DFT results

When an AlPt/SiO2 gate stack is calculated with r²SCAN (remark: a learned potential made the glass), the effective work function of the metal on the dielectric is 3.94 eV, the vacuum work function of the electrode cleaved from the insulator is 4.43 eV and the unrelaxed interfacial separation energy per unit area is 0.635 J/m^2.

When V3Ni on amorphous ZrO2 is calculated with r²SCAN (remark: a learned potential made the glass; this method failed a lab check: effective work function on HfO₂), the effective work function of the metal on the dielectric is 4.04 eV.

When a Co3Cd/ZrO2 gate stack is calculated with r²SCAN (remark: a learned potential made the glass; this method failed a lab check: effective work function on HfO₂), the effective work function of the metal on the dielectric is 4.03 eV.

We ran r²SCAN on a Pt3Sb/Al2O3 gate stack (remark: a learned potential made the glass; this method failed a lab check: effective work function on HfO₂) and found that its effective work function of the metal on the dielectric is 4.97 eV.

We ran r²SCAN on a Pt3Ni/Al2O3 gate stack (remark: a learned potential made the glass; this method failed a lab check: effective work function on HfO₂) and found that its effective work function of the metal on the dielectric is 5.11 eV.

When a Hf3Sc/ZrO2 gate stack is calculated with r²SCAN (remark: a learned potential made the glass; this method failed a lab check: effective work function on HfO₂), the effective work function of the metal on the dielectric is 3.64 eV.

When an AgAu/SiO2 gate stack is calculated with r²SCAN (remark: a learned potential made the glass), the effective work function of the metal on the dielectric is 4.25 eV, the vacuum work function of the electrode cleaved from the insulator is 4.31 eV and the unrelaxed interfacial separation energy per unit area is 0.219 J/m^2.

When an AlTc/HfO2 gate stack is calculated with r²SCAN (remark: a learned potential made the glass; this method failed a lab check: effective work function on HfO₂), the effective work function of the metal on the dielectric is 3.72 eV.

When a Zn3Pt/SiO2 gate stack is calculated with r²SCAN (remark: a learned potential made the glass), the effective work function of the metal on the dielectric is 3.92 eV, the vacuum work function of the electrode cleaved from the insulator is 4.23 eV and the unrelaxed interfacial separation energy per unit area is 0.249 J/m^2.

We ran r²SCAN on a Sb/HfSiO4 gate stack (remark: a learned potential made the glass; this method failed a lab check: effective work function on HfO₂) and found that its effective work function of the metal on the dielectric is 4.60 eV.

We ran r²SCAN on a Ni3Au/ZrO2 gate stack (remark: a learned potential made the glass; this method failed a lab check: effective work function on HfO₂) and found that its effective work function of the metal on the dielectric is 4.46 eV.

When MoPd on amorphous ZrO2 is calculated with r²SCAN (remark: a learned potential made the glass; this method failed a lab check: effective work function on HfO₂), the effective work function of the metal on the dielectric is 4.38 eV.